Simulation summary

I2Na4Se2Sr in P4/mmm was studied in PET-OMat-S (machine-learned potential), where its lowest q = 0 optical phonon frequency ν_opt (minus sign if imaginary) equals -25.74 cm⁻¹.

zinc-blende GaP in F-43m (+2% [110] uniaxial strain) was studied in DFT (LDA), where its lowest q = 0 optical phonon frequency ν_opt (minus sign if imaginary) equals 359.9 cm⁻¹.

Within SevenNet-l3i5+D3(BJ) (machine-learned potential), SnSiS4 in P-4m2 is found to have a lowest q = 0 optical phonon frequency ν_opt (minus sign if imaginary) of 23.55 cm⁻¹.

Within bond-order (force field), zinc-blende TeZn ((001) biaxial strain, ε = +0.8%) is found to have a lowest q = 0 optical phonon frequency ν_opt (minus sign if imaginary) of 238.6 cm⁻¹.

ZrSiTe in P4/nmm (-0.5% biaxial strain in the (100) plane) was studied in PET-OMat-S+D3(BJ) (machine-learned potential), where its lowest q = 0 optical phonon frequency ν_opt (minus sign if imaginary) equals 104.3 cm⁻¹.

Within DFT (LDA), I4Zr in P-43m is found to have a lowest q = 0 optical phonon frequency ν_opt (minus sign if imaginary) of 34.97 cm⁻¹.

Within r2SCAN+rVV10, half-Heusler TiCoAs in F-43m (at 2.5 GPa) is found to have a lowest q = 0 optical phonon frequency ν_opt (minus sign if imaginary) of 264.5 cm⁻¹.

LiO6RbTa2 in Pmm2 was studied in DFT (PBEsol), where its lowest q = 0 optical phonon frequency ν_opt (minus sign if imaginary) equals 76.50 cm⁻¹.

InTe in R3m (on the lattice of InSe) was studied in PBE+D3(BJ), where its lowest q = 0 optical phonon frequency ν_opt (minus sign if imaginary) equals 35.52 cm⁻¹.

O8PbSiTi2 in P3m1 was studied in SevenNet-0 (machine-learned potential), where its lowest q = 0 optical phonon frequency ν_opt (minus sign if imaginary) equals -125.1 cm⁻¹.

Within GFN1-xTB (tight binding), a 2D sheet of MoSe4W (uniaxial strain ε_yy = +2.25%, y in-plane and ⊥ shortest lattice vector) is found to have a lowest q = 0 optical phonon frequency ν_opt (minus sign if imaginary) of 87.61 cm⁻¹.

Within DFT (PBE), Y2GaN3 in I4/mmm is found to have a lowest q = 0 optical phonon frequency ν_opt (minus sign if imaginary) of -232.8 cm⁻¹.

Ba2Cl6Mg in P-3m1 was studied in PET-MAD-S 1.6 (machine-learned potential), where its lowest q = 0 optical phonon frequency ν_opt (minus sign if imaginary) equals -167.2 cm⁻¹.

hexagonal CW in P-6m2 ((0001) biaxial strain, ε = -3%) was studied in PET-OMat-S (machine-learned potential), where its lowest q = 0 optical phonon frequency ν_opt (minus sign if imaginary) equals 607.4 cm⁻¹.

Within SevenNet-l3i5 (machine-learned potential), Co2FeTl in Fm-3m is found to have a lowest q = 0 optical phonon frequency ν_opt (minus sign if imaginary) of 127.3 cm⁻¹.

wurtzite AsIn was studied in DFT (PBE), where its lowest q = 0 optical phonon frequency ν_opt (minus sign if imaginary) equals 38.17 cm⁻¹.

Within LAK, CdO in F-43m ((001) biaxial strain, ε = +1.5%) (remark: doubtful: the differences between the cells may be largely numerical noise or rounding) is found to have a lowest q = 0 optical phonon frequency ν_opt (minus sign if imaginary) of 322.0 cm⁻¹.

Within DFT (PBE), CsTe2O6 in Fd-3m is found to have a lowest q = 0 optical phonon frequency ν_opt (minus sign if imaginary) of 51.06 cm⁻¹.

Within DFT (PBEsol), CdMg3O4 in Pm-3m (+2% equibiaxial strain in (001), other strain components zero) is found to have a lowest q = 0 optical phonon frequency ν_opt (minus sign if imaginary) of 132.3 cm⁻¹, a mean clamped-ion dielectric constant of 4.049, a long-wavelength refractive index n_∞ averaged over polarisation directions of 2.012 and a signed birefringence (n_ε − n_ω) of -0.010.

HgSeTeZn in R3m was studied in DFT (PBE), where its lowest q = 0 optical phonon frequency ν_opt (minus sign if imaginary) equals 22.80 cm⁻¹.

IrPdRe6 in P-6m2 was studied in SevenNet-l3i5 (machine-learned potential), where its lowest q = 0 optical phonon frequency ν_opt (minus sign if imaginary) equals 45.61 cm⁻¹.

Within PET-MAD-S 1.6 (machine-learned potential), Ge2K2PSb in P3m1 is found to have a lowest q = 0 optical phonon frequency ν_opt (minus sign if imaginary) of 43.39 cm⁻¹.

GeSi2Sn in P3m1 was studied in DFT (r2SCAN), where its lowest q = 0 optical phonon frequency ν_opt (minus sign if imaginary) equals 61.16 cm⁻¹.

Within DFT (PBEsol), MgW in Cmmm (-0.75% biaxial strain in the (001) plane) is found to have a lowest q = 0 optical phonon frequency ν_opt (minus sign if imaginary) of 111.1 cm⁻¹.